Simulation summary

| formula | space group | theory | result |
|---|---|---|---|
| Ru2SiV | P4/mmm | PET-MAD-S 1.6 (machine-learned potential) | shear modulus (Hill average) 110.9 GPa; Young's modulus (Hill average) 286.3 GPa; elastic constant C11 377.9 GPa; elastic constant C12 156.4 GPa; elastic constant C13 151.5 GPa; elastic constant C33 377.2 GPa |
| Cu2MgSi2Sr | P-3m1 | PET-OMAD-S (machine-learned potential) | shear modulus (Hill average) 47.04 GPa; Young's modulus (Hill average) 115.1 GPa; elastic constant C11 164.4 GPa; elastic constant C12 41.95 GPa; elastic constant C13 30.69 GPa; elastic constant C33 105.9 GPa |
| N4WZn3 | I-42m | PET-MAD-S 1.6 (machine-learned potential) | shear modulus (Hill average) 69.45 GPa; Young's modulus (Hill average) 181.5 GPa; elastic constant C11 217.8 GPa; elastic constant C12 125.0 GPa; elastic constant C13 127.0 GPa; elastic constant C33 213.2 GPa |
| As2CaOs2 | I4/mmm | PET-OMat-S (machine-learned potential) | shear modulus (Hill average) 47.29 GPa; Young's modulus (Hill average) 118.8 GPa; elastic constant C11 211.1 GPa; elastic constant C12 71.00 GPa; elastic constant C13 49.26 GPa; elastic constant C33 75.62 GPa |
| In4P3Sb | R3m | PET-OMat-S (machine-learned potential) | shear modulus (Hill average) 18.94 GPa; Young's modulus (Hill average) 50.41 GPa; elastic constant C11 83.91 GPa; elastic constant C12 32.49 GPa; elastic constant C13 29.43 GPa; elastic constant C33 96.19 GPa |
| LiHfPtAl | F-43m | PET-OMAD-S (machine-learned potential) | shear modulus (Hill average) 70.16 GPa; Young's modulus (Hill average) 180.8 GPa; elastic constant C11 199.4 GPa; elastic constant C12 113.6 GPa; elastic constant C44 97.53 GPa; Poisson's ratio (Hill average) 0.288 |
| MgPbHgSnTe4 | P2/m | PET-MAD-S 1.6 (machine-learned potential) | shear modulus (Hill average) 16.75 GPa; Young's modulus (Hill average) 44.51 GPa; Poisson's ratio (Hill average) 0.329; longitudinal speed of sound in a polycrystal 3.026 km/s; transverse speed of sound in a polycrystal 1.528 km/s; elastic Debye temperature 162.9 K |
| BaFe2PAs | I4mm | PET-OMat-S (machine-learned potential) | shear modulus (Hill average) 44.82 GPa; Young's modulus (Hill average) 112.7 GPa; elastic constant C11 141.1 GPa; elastic constant C12 43.98 GPa; elastic constant C13 48.85 GPa; elastic constant C33 129.3 GPa |